DFT results

Crystal & Symmetry & Case & expt. & Functional & Remark & Result \\
\hline
WCo2Pt & I-4m2 & (100) surface, 5.5 Å thick & - & DFT (r2SCAN) & - & work function 4.78 eV \\
Ni3ZnAl2 & P4/mmm & - & - & DFT (PBEsol) & - & N(E) within ~0.4 eV of EF 0.500 states/eV per atom \\
La2CoCuC & P4/mmm & Ag_{Cu}, 1 out of 6 & - & DFT (r2SCAN) & - & substitution energy -0.38 eV \\
ScHfPd6 & P6_3/mmc & neutral V_{Hf}, 32 atoms per supercell, pure elements as reference & - & DFT (r2SCAN) & - & ΔEf 5.31 eV \\
Ga6P3As2Sb & Pm & neutral P vacancy (site 2 of 3), 24-atom cell & - & DFT (r2SCAN) & - & average displacement of first-nearest-neighbor atoms away from the defect site -0.227 angstrom; maximum change in position of a host atom 1.057 angstrom \\
Fe4CoPd2Cu & P4/mmm & - & - & DFT (PBEsol) & - & unit-cell parameter a 5.142 angstrom; lattice parameter c 3.681 angstrom; volumetric mass density 9.534 g/cm³; mean nearest-neighbour distance 2.526 angstrom; average bond length from Cu to its 12 closest atoms 2.610 angstrom \\
IrRhNi2Al4 & R-3m & (11-20) surface, 8.3 Å film & - & DFT (PBEsol) & - & work function 4.93 eV \\
Ca6SeS5 & C2/m & - & - & PET-OMat-S (machine-learned potential) & - & bulk modulus B0 52 GPa \\
SrCoAsO6 & P312 & (11-20) surface, 7.3 Å film & - & hybrid DFT (HSE06) & - & computed VBM–CBM gap 1.99 eV \\
SnHf2MoS8 & C2/m & - & - & hybrid DFT (HSE06) & doubtful: a missing or small moment may come from starting with too little spin, or none & N(E) within ~0.4 eV of EF 0.188 states/eV per atom \\
In3As2Sb & P6_3mc & Si_{As} (site 1 of 2), 1 out of 12 & - & vdW-DF & doubtful: it includes the strain energy of another functional's geometry & substitution energy 1.21 eV \\
CoAlGe & P4/nmm & (100) surface, 11.7 Å film & - & DFT (LDA) & doubtful: it includes the strain energy of another functional's geometry & specific surface energy 1.65 J/m2 \\
Ca2AsI & R-3m & neutral V_{Ca}, periodic cell with 28 atoms & - & hybrid DFT (HSE06) & - & computed width of the largest electronic gap close to EF 1.474 eV; computed E_gap (HOMO-LUMO) 0.767 eV; total spin magnetic moment of the cell 2 Bohr magnetons; highest spin magnetic moment among all atomic sites 0.390 Bohr magnetons \\
stannite Cu2HgSnSe4 & I-42m & - & band gap 0.17 eV (stannite, 300 K, direct) & hybrid DFT (HSE06) & - & computed width of the largest electronic gap close to EF 0.304 eV; computed E_gap (HOMO-LUMO) 0.304 eV \\
Ca3Pt7Zn2 & C2/m & Ag_{Zn}, 1 out of 6 & - & r²SCAN+D3(BJ)-ATM & - & substitution energy 1.28 eV \\
Y5Rh2Ag & Fmmm & - & - & vdW-DF3-opt1 & - & N(E) within ~0.4 eV of EF 0.933 states/eV per atom \\